Simulation summary

Crystal  Space group  Functional  Voigt–Reuss–Hill shear modulus [GPa]  Modulus of elasticity (Hill average) [GPa]  Highest Γ-point phonon frequency of the simulation cell [cm-1]  ΔE_mix vs. P63/m Ba₃SrTa₂O₉ and P63/m Pb₃SrTa₂O₉ [meV/atom]  VRH Poisson's ratio  Polycrystalline longitudinal elastic wave velocity vl [km/s]
Ba₃Pb₃Sr₂Ta₄O₁₈  P-6, #174  SevenNet-0 (machine-learned potential)  13.36  37.97  777.3  2.833  0.420  3.654